{"compound": "hexagonal Rb2Mo3O9(SeO3)", "space_group": "P63", "method": "r2SCAN", "mean electron mass [m_e]": 8.80}